First-principles data

a shorted capacitor of wurtzite Al0.67Sc0.33N (0001) between TiN(001) electrodes, 8 cation planes thick, ordered alloy with zigzag chains of the rarer cation, rock-salt TiN strained to fit the film, abrupt single-domain model; RPBE on r²SCAN+rVV10 geometries (remark: the same calculation in r2SCAN+rVV10 missed its lab check; the electrode is strained by up to 5.6%; a band edge is near the Fermi level in r2SCAN+rVV10, so carriers may spill into the film; includes any change in the interface's bonding); change in electron Schottky barrier height on polarization reversal (P away from minus toward the electrode): 0.97 eV
La-doped HfO2/SiO2 on Si(001), Si atom (bonded to 4 O at 1.59 to 1.66 Å; 1.7 Å into the amorphous SiO2 from the SiO2/HfO2 interface nearest the channel's lower face) in a stack; PBEsol ΔSCF on HSE06 geometries (remark: atoms' shifts narrowly missed their lab check; one small model of the interface; the frozen core made Si's shifts 12% too large in test molecules; includes this model's interface dipole); core-level shift (CLS) of Si 2p from its mean binding energy at interior sites of the silicon layer: 3.81 eV; initial-state contribution to the Si 2p core-level shift relative to the mean line inside the Si: 1.73 eV; final-state screening component of the Si 2p XPS shift from the mean line in the bulk-like region of the Si: 2.08 eV
otherwise clean 1 ML Ge/Si(001)-(2×1), reaction SiH2Cl* → SiHCl* + H* (decomposition of an adsorbed fragment; the group's H moves to a surface Ge atom that is three or more bonds from its site, and its Si atom bonds to a surface Ge atom that is three or more bonds from its site) at the two atoms of one dimer (Ge-SiH2Cl and Ge-Cl), 2.36 nm² surface cell; transition-state theory on HSE06-D3(BJ)//r²SCAN+rVV10 (remark: r2SCAN+rVV10 missed its lab check on barriers; a lower path may exist; a state with two lone dangling bonds may have a lower, spin-polarized form); log k (base 10, s⁻¹), 400 °C: -4.3; log k (base 10, s⁻¹), 600 °C: -0.6; log k (base 10, s⁻¹), 800 °C: 1.8; log k (base 10, s⁻¹), 1000 °C: 3.4
gas-phase reaction Ru(EtCp)(dmpd) + NH3 → Ru(EtCp)(NH2) + Hdmpd, dmpd: 2,4-dimethylpentadienyl; PBE0-D3(BJ) (remark: not checked against measurements; the saddle lies below the separated products; the barrier from the reactants' complex may be much higher); single-step enthalpy barrier at 298 K from separated reactants: 87.5 kJ mol⁻¹; S(TS) − ΣS(separated reactants) at 298 K and 1 bar, one step: -160 J/(mol K)
amorphous HfO2 with 6.7 OH per 100 Å² of surface, reaction C5H13O3Si* + H2 → C5H14O3Si + H* at a full inhibitor layer of trimethoxy(propyl)silane (bound by Si(nPr)(OMe)3 + H* → SiC5H13O2* + CH4O; 2.5 per nm²), surface cell area 1.19 nm², p = 10 Pa; transition-state theory on HSE06-D3(BJ)//r²SCAN+rVV10 (remark: r2SCAN+rVV10 missed its lab check on layers' densities and losses; a higher saddle may lie on the way; an approximate top, which may be no true saddle; an unconfirmed saddle; one patch of a glass that a learned potential made; the loss may only thin the layer; the reference surface relaxed to a lower form; the saddle may be that of another motion; with estimated vibrations); log10 of the site-normalised net rate (s⁻¹) at 150 °C, parallel reactions not considered: -19.7; log10 of the site-normalised net rate (s⁻¹) at 250 °C, parallel reactions not considered: -13.8; log10 of the site-normalised net rate (s⁻¹) at 350 °C, parallel reactions not considered: -10.2; log10 of the site-normalised net rate (s⁻¹) at 450 °C, parallel reactions not considered: -8.3
hexagonal molybdenum ditelluride, Sn_Te center; DD-RSH-CAM (remark: a charge may not be stable); emission FWHM at 300 K for hole capture in charge state -1: 0.29 eV
the fcc Ir(111) / 7 atomic planes of Ti-terminated rock-salt TiN(111) / fcc Ir(111) junction, listed from the bottom up, matched at 16:13:16 surface cells, strained by up to 0.5%, each crystal's close-packed rows turned from the last one's by 14° then 14°, the two leads twinned; RPBE (remark: the same calculation in r2SCAN missed its lab check; an idealized interface); work of adhesion per unit area of the upper Ir to the TiN: 4.97 J/m2
clean monoclinic ZrO2(-111), ordered monolayer of the phosphonic acid C2H7O3P (R-PO(OH)2 → RPO3H* + H*, R = ethyl, H* on a surface anion), 2.25 molecules per square nanometre, with 1 in the computational cell; r²SCAN+rVV10 on rev-vdW-DF2 geometries (remark: not checked against measurements; protons moved, so the layer isn't quite the equation's product); reaction energy per molecule relative to the uncoated surface and gas-phase molecules (negative = favorable): -3.93 eV
one Ru atom on free-standing graphene with a Stone-Wales defect; HSE06+rVV10 on r²SCAN+rVV10 geometries (remark: the same calculation in r2SCAN+rVV10 missed its lab check); binding energy at the global-minimum site with respect to the free atom, positive if bound: 1.72 eV; saddle-point energy for permeation relative to the free atom: 1.40 eV; energy relative to an adatom on the pristine sheet at its deepest site: -0.36 eV; transition-state energy for passing through the sheet, relative to an adatom on the pristine sheet: 2.76 eV
gas-phase ion-pair formation e⁻ + c-C4H3F5 → C4H2F5⁺ (SMILES FC1[CH]C(F)(F)C1(F)F) (rearranged) + H⁻ + e⁻, parent molecule: 1,1,2,2,3-pentafluorocyclobutane; B2GP-PLYP-D3(BJ)//ωB97X-D3(BJ) (remark: not checked against measurements); thermochemical onset at 0 K: 11.83 eV
bare α-quartz SiO2(0001), closed by siloxane bridges, gain peak (mostly the antisymmetric deformation of CH3 bonded to C) in the infrared difference spectrum (after less before, reacting groups only, field normal to the surface, 20 cm-1 line width) of the step Hf(NEtMe)4 → Hf(NEtMe)3* + NEtMe*, cell area 1.4 nm²; r²SCAN+rVV10 (remark: not checked against measurements; the product may have lower forms); ΔI_IR gained per cell (equal-height single line): 15 km/mol
substitutional F on the O site in amorphous In-Ga-O (In:Ga = 1:1), original O-site coordination: 1 Ga + 2 In at 1.84, 2.02 and 2.21 Å, respectively; HSE (remark: a learned potential made the glass; not checked against measurements; one site in one model; in a larger cell the conduction band may take its electrons); transition level ε(+/-) measured down from the CBM: -0.62 eV
initially bare wurtzite ZnO(10-10), after replacing 1.5 O per nm² by S, 1.34 nm² cell; r²SCAN+rVV10; valence band maximum of the slab relative to vacuum: -5.99 eV; lowest unoccupied state of the slab, referenced to the vacuum level: -4.85 eV
Si–O bond-breaking step in the wet etching of SiO2 (modeled by the Si(OSiH3)2F-OSiH3 cluster) by aqueous HF with H3PO4, extra explicit H2O: 3, etchant: 1 mol/L, preassociated, mechanism: associative; r²SCAN-D4/SMD//B3LYP-D4 (remark: this method missed its lab check); free energy of the pre-reaction complex with respect to the isolated reactants at 25 °C: 29.9 kJ mol⁻¹; relative Gibbs energy of TS1 (Si-F bond forming and H transfer, 25 °C, separated reactants taken as zero): 53.7 kJ mol⁻¹; free-energy difference at 25 °C (first intermediate, an adduct, minus separated reactants): 37.7 kJ mol⁻¹; ΔG of the second intermediate vs. separated reactants (adduct, 25 °C): 44.8 kJ mol⁻¹; ΔG‡ for Si-O bond cleavage via TS3 measured from the separated reactants at 25 °C: 55.6 kJ mol⁻¹; Gibbs energy ΔG of the post-reactive complex relative to the reactants at infinite separation (25 °C): 30.7 kJ mol⁻¹
Yb-substituted polar orthorhombic Hf0.5Zr0.5O2 with Yb on 6.25% of cation sites and 1.56% of the O sites vacant to compensate it, fully relaxed, one Hf15Zr15Yb2O63 special quasirandom structure (SQS), single-domain, x_1 along the long axis and x_3 along P, with P referenced to fluorite; HSE (remark: not checked against measurements); stiffness matrix element C11: 353 GPa; stiffness matrix element C22: 398 GPa; stiffness matrix element C33: 397 GPa; stiffness matrix element C23: 130 GPa; stiffness matrix element C13: 106 GPa; stiffness matrix element C12: 139 GPa
IGZO (InGaZnO4) in P2/m, #10, Fe_Ga center, ordered-cation model, ground-state structure for each q; r²SCAN (remark: the supercell may bias an open shell's anisotropy; not checked against measurements); strain derivative of the formation energy in charge state 0 under tensile biaxial strain in the (001) plane: -8 meV/%; ∂E_form/∂ε for [100] uniaxial loading with free lateral relaxation, tensile strain positive, charge 0: 3 meV/%
In2O3 in the amorphous phase, O atom (bonded to 4 In; 2.66 Å from the defect) at an O vacancy holding one H (charge +1; as H on metal; the missing O was bonded to 3 In; nearest metals In at 2.3 Å, In at 2.7 Å, In at 2.8 Å, In at 2.8 Å and In at 3.6 Å); LAK on r²SCAN geometries (remark: such values missed their lab check; a learned potential made the glass); ¹⁷O quadrupolar coupling constant C_Q: 2.07 MHz
4H-silicon carbide, Ge_Si center, site 2b, first coordination shell 4 × C, average site–C distance 1.89 Å; HSE; only stable charge state: 0.00 e
a vacancy of Ga at the 180° domain wall on (21-30) in wurtzite GaN, an IDB* with a kink every 2½ cells, whose step moves those kinks, charge -3, one defect per 87 Å² of wall; LDA on r²SCAN+rVV10 geometries (remark: not checked against measurements); pristine-wall migration barrier for the same area of wall: 1.146 eV
loss of one F atom from adsorbed WF3 to the surface, forming WF2* and F*, on Si-terminated WSi2(112) in the tetragonal phase; rev-vdW-DF2 (remark: further bonds break past the saddle); length of the breaking W-F bond in the transition state: 2.59 Å; transition-state imaginary-mode wavenumber with immobile slab atoms, sign dropped: 110 cm⁻¹; q_ads(TS), net Bader charge: -1.25 e; ΔE_ZPE‡ for the forward reaction: -0.01 eV
Cu3Au in Pm-3m, superlattice intrinsic stacking fault on (111), with a shift of 1/3[-1-12], under 3% tensile strain along the plane's normal, counting the work against that constant stress; r²SCAN (remark: rough); dilatation normal to the fault plane: 0.03 Å
the gas-phase silylation IrCl(CO)3 + SiH4 → Ir(SiH3)(CO)3 + HCl; transition-state theory with Eckart tunneling on PW6B95-D3(BJ)//ωB97X-D3(BJ) (remark: not checked against measurements); log₁₀ of the second-order rate constant (cm³ molecule⁻¹ s⁻¹) in the infinite-pressure limit at 100 °C: -23.6; log₁₀ of the second-order rate constant (cm³ molecule⁻¹ s⁻¹) in the infinite-pressure limit at 200 °C: -21.3; log₁₀ of the second-order rate constant (cm³ molecule⁻¹ s⁻¹) in the infinite-pressure limit at 300 °C: -19.9; log₁₀ of the second-order rate constant (cm³ molecule⁻¹ s⁻¹) in the infinite-pressure limit at 400 °C: -18.8
clean RuAl(110), surface Al atom (bonded to 6 Ru and 4 Al, and to Si of the adsorbate; 0.1 Å below the adsorbate-free surface's top heavy atom) beside reacted SiMeCl3 (split into CH3Si (on Al and Ru) and 3 × Cl (on Al and Ru)), adsorbed at a surface density of 1.00 × 10¹⁴ per cm²; RPBE ΔSCF on r²SCAN+rVV10 geometries (remark: its lab check passed, but had no case like this; other products may be lower); Al 2p3/2 CLS relative to the substrate component: 0.32 eV
Ti_4/Gr, prior to any reaction with the substrate; r²SCAN+rVV10 (remark: this method missed its lab check); energy of the heaped or upright form less the flat-lying form: -0.38 eV
aqueous-phase deprotonation step [MoO2(C6H7O7)(OH)] → [MoO2(C6H6O7)(OH)]⁻ + H⁺, ligand, in any protonation state: citrate; r²SCAN-D4/SMD//B3LYP-D4 with no outer waters and a literature proton hydration energy (remark: the same calculation in ωB97M-V/SMD missed its lab check; the method's mean absolute error on like measurements is 4.0 log units); −log₁₀ K_a (T = 25 °C): -4.0
0.25 ML O(hcp)/Ru(0001)-(2×2), C atom (bonded to 3 H and C; one of 3 alike) of intact adsorbed AlEt3, adsorbed at a surface density of 0.99 × 10¹⁴ per cm²; r²SCAN ΔSCF on r²SCAN+rVV10 geometries (remark: not checked against measurements); core-level C 1s binding-energy shift (relative to C bonded to 3 H and C in gaseous AlEt3, after adding the adsorbate-free surface's work function): -1.27 eV; initial-state part of the C 1s shift (relative to C bonded to 3 H and C in gaseous AlEt3, after adding the adsorbate-free surface's work function): 1.40 eV; final-state (screening) part of the C 1s shift (relative to C bonded to 3 H and C in gaseous AlEt3, after adding the adsorbate-free surface's work function): -2.67 eV
H2 adsorbed on B-precovered Ir(111) with 23.3 B atoms per nm², surface cell area 1.03 nm²; optB88-vdW//rev-vdW-DF2 (remark: the same calculation in rev-vdW-DF2 missed its lab check on clean surfaces; the search may have missed a lower arrangement of the layer); adsorption energy ΔE_ads (exothermic negative): -0.11 eV; coverage-induced change in adsorption energy from the clean surface (positive if weaker): -0.05 eV
amorphous In-Zn oxide (In:Zn = 1:3), O atom (bonded to 1 In and 3 Zn; 3.45 Å from the defect) at an O vacancy (charge 0; the missing O was bonded to 2 In and 2 Zn; nearest metals Zn at 1.5 Å, In at 1.9 Å, In at 2.4 Å, Zn at 2.6 Å and Zn at 3.0 Å); r²SCAN (remark: not checked against measurements; a learned potential made the glass; it may ionize in a larger cell; includes a lasting rearrangement of the glass; with the core hole its sign may differ); initial-state O 1s core-level binding energy shift relative to the O average in the defect-free film: -0.03 eV; O 1s BE shift (initial state only, same atom, defective minus pristine): -0.01 eV
homogeneous gas reaction in which PtF6 and Si2H6 swap ligands to yield PtHF5 and SiH3SiH2F; PW6B95-D3(BJ)//ωB97X-D3(BJ) (remark: not checked against measurements; a species has a lower, rearranged form; strong spin-orbit coupling is left out); enthalpy of reaction at 298 K: -217.5 kJ mol⁻¹
the reactant complex of the gas-phase reaction Al(CH3CH(CH3)O)(CH3)2 + Si(OCH3)(OSiH3)3 → Al(OSi(OSiH3)3)(CH3)2 + CH3CH(CH3)OCH3, singlet; second reactant: a molecular model of a methoxy group; surface modeled: silica; ωB97X-D3(BJ); C–O distance (bond formed in the reaction): 3.90 Å; Mayer bond order for the carbon–oxygen bond established in the course of the reaction: 0.00
the bcc Mo(110) / 6 atomic planes of O-terminated monoclinic MoO2(010) / bcc Mo(110) junction, listed from the bottom up, matched at 12:3:12 surface cells, strained by up to 2.8%, each crystal's close-packed rows turned from the last one's by 12° then 12°; r²SCAN (remark: an idealized interface; a layer is distorted or partly rebuilt; a lower structure may exist); net sheet charge density of the lower Mo (Bader partitioning): 5.5 e/nm²; net charge per unit area of the MoO2 from Bader analysis: -11.0 e/nm²; σ_Bader(Mo, top): 5.5 e/nm²
amorphous In-Ga-Zn-O (In:Ga:Zn = 3:1:1), O atom (bonded to 1 In and 2 Ga at 1.84 to 2.19 Å), melt-quench model no. 2, without defects; r²SCAN (remark: such values missed their lab check; a learned potential made the glass); ¹⁷O quadrupolar coupling constant C_Q: 3.75 MHz; EFG asymmetry parameter η: 0.67